## La2Ce2H9 (space group I4/mmm, no. 139)
r²SCAN results
electric field gradient (EFG) Vzz at lanthanum nuclei: 3.14 ×10²¹ V/m²
quadrupole asymmetry parameter for lanthanum: 0.01
La quadrupolar coupling constant CQ (absolute value): 15.7 MHz
frequency of the uppermost La NQR line: 3.36 MHz

## FrTiTe2 (space group C2/c, no. 15)
r2SCAN+rVV10 results
electric field gradient (EFG) Vzz at tellurium nuclei: 5.00 ×10²¹ V/m²
quadrupole asymmetry parameter for tellurium: 0.71

## C15H11CuN11 (space group P-1)
r2SCAN+rVV10 results
electric field gradient (EFG) Vzz at copper nuclei: -12.9 ×10²¹ V/m²
quadrupole asymmetry parameter for copper: 0.74
Cu quadrupolar coupling constant CQ (absolute value): 68.9 MHz
frequency of the uppermost Cu NQR line: 37.5 MHz

## PaVI6 (space group P-31m, no. 162)
r2SCAN+U+rVV10 results
electric field gradient (EFG) Vzz at vanadium nuclei: -0.10 ×10²¹ V/m²
quadrupole asymmetry parameter for vanadium: 0.00
V quadrupolar coupling constant CQ (absolute value): 0.126 MHz
frequency of the uppermost V NQR line: 0.027 MHz
electric field gradient (EFG) Vzz at iodine nuclei: -20.0 ×10²¹ V/m²
quadrupole asymmetry parameter for iodine: 0.84

## Mn3Al10 (space group P63/mmc, no. 194)
r²SCAN results
electric field gradient (EFG) Vzz at manganese nuclei: -3.47 ×10²¹ V/m²
quadrupole asymmetry parameter for manganese: 0.49
Mn quadrupolar coupling constant CQ (absolute value): 27.7 MHz
frequency of the uppermost Mn NQR line: 7.96 MHz

## K2TbIO6 (space group Fm-3m, no. 225)
r²SCAN results
electric field gradient (EFG) Vzz at potassium nuclei: 0.00 ×10²¹ V/m²
electric field gradient (EFG) Vzz at terbium nuclei: 0.00 ×10²¹ V/m²
electric field gradient (EFG) Vzz at iodine nuclei: 0.00 ×10²¹ V/m²
electric field gradient (EFG) Vzz at oxygen nuclei: 14.4 ×10²¹ V/m²
quadrupole asymmetry parameter for oxygen: 0.00
O quadrupolar coupling constant CQ (absolute value): 8.91 MHz

## KAgCrO4 (space group P21/m, no. 11)
r²SCAN results
electric field gradient (EFG) Vzz at potassium nuclei: -2.15 ×10²¹ V/m²
quadrupole asymmetry parameter for potassium: 0.51
K quadrupolar coupling constant CQ (absolute value): 3.13 MHz
frequency of the uppermost K NQR line: 1.63 MHz
electric field gradient (EFG) Vzz at silver nuclei: -4.46 ×10²¹ V/m²
quadrupole asymmetry parameter for silver: 0.12

## CaY2Au3In3 (space group Amm2)
r²SCAN results
electric field gradient (EFG) Vzz at calcium nuclei: -1.20 ×10²¹ V/m²
quadrupole asymmetry parameter for calcium: 0.59
Ca quadrupolar coupling constant CQ (absolute value): 1.18 MHz
frequency of the uppermost Ca NQR line: 0.243 MHz
electric field gradient (EFG) Vzz at yttrium nuclei: 2.63 ×10²¹ V/m²
quadrupole asymmetry parameter for yttrium: 0.54